Q: What does r2SCAN give for HfGaAl in Pmma?
A: The formation enthalpy is -0.37 eV/atom.